Ag2 Pd1 Sn1 (No. 6)
functional: MACE-MPA-0 (machine-learned potential)
bulk elastic modulus: 82 GPa

Ag2 Cl6 Li1 Sc1 (No. 225)
functional: DFT (PBEsol)
hole effective mass (harmonic mean over directions): 1.359 m₀